Simulation summary

CoNi₃Si₈ (Pmmm)
functional: PET-OMAD-S (machine-learned potential)
volume: 13 Å³ per atom